DFT results

crystal & space group & system & functional & remark & result \\
\hline
WReTe$_4$ & P$\bar{6}$m2 & - & LDA & - & density of states N(E) averaged over approximately E$_F$ ± 0.2 eV 0.621 states/eV per atom; largest atomic spin magnetic moment 0.000 μB \\
PbGePBr & Pmn2$_1$ & biaxial ε$_∥$ = +2%, (010) plane & rev-vdW-DF2 & - & strain energy 4.713 meV atom⁻¹; average of the two in-plane principal stresses (tension taken as positive) 1.411 GPa \\
diiron carbide & Pnnm & biaxial ε$_∥$ = -1.5%, (100) plane & GGA-PBEsol & doubtful & strain energy 4.538 meV atom⁻¹ \\
B$_2$NP & P$\bar{6}$m2 & - & optB88-vdW & - & V/N 12.5 Å³ per atom \\
Ni$_2$Cu$_3$ & C2/m & - & LDA & doubtful: it includes the strain energy of another functional's geometry & enthalpy of formation 0.04 eV/atom \\
NaCl-type calcium monoselenide & - & sheared by +1.12% between the [001] and [110] axes & r²SCAN & - & strain energy 0.281 meV atom⁻¹; shear stress 0.333 GPa \\
NbTiMo$_2$ & Fm$\bar{3}$m & - & rSCAN & - & density of states N(E) averaged over approximately E$_F$ ± 0.2 eV 1.065 states/eV per atom; ⟨v$_F$⟩ 5.186 10⁵ m/s \\
Mo$_3$Fe$_3$AlGe & Pm & - & r²SCAN & doubtful: it includes the strain energy of another functional's geometry & enthalpy of formation 0.04 eV/atom \\
Sn$_4$Se$_5$S$_3$ & Cm & -1% strain applied along the [100] axis & GGA-PBE & - & V/N 26.6 Å³ per atom \\
hafnium zirconate & P2$_1$/m & biaxial ε$_∥$ = -1%, (010) plane & GGA-PBE & - & V/N 11.2 Å³ per atom \\
AlBN2 & R3m & - & PET-MAD-S 1.6 (machine-learned potential) & without LO-TO splitting & highest phonon wavenumber at q = 0 (without LO–TO splitting) 1048 cm⁻¹ \\
CuPt-ordered GaAlAs$_2$ & R3m & biaxial ε$_∥$ = +2.4%, (0001) plane & SevenNet-0 (machine-learned potential) & - & V/N 24.4 Å³ per atom \\